compound, space group, method, density calculated in the random-phase approximation [g/cm3]
SrHgCdF6, P-62c, derived from the RPA on the volume (on PBEsol's orbitals), 7.38